DFT results

[SOGGA] (10-10)-oriented Y3AsS2 surface (P-3m1), 13.6 Å thick: vacuum work function = 3.36 eV
[r2SCAN+rVV10] Ni3P (Cmcm), (001) surface, 6.6 Å film: vacuum work function = 4.01 eV
[HSE06] (100)-oriented AgCu surface (P4/nmm), 7.1 Å thick: vacuum work function = 4.03 eV
[PBEsol] manganese diantimonide (MnSb2) (Pa-3), (111) surface plane, 3.7 Å thick (remark: doubtful): vacuum work function = 4.39 eV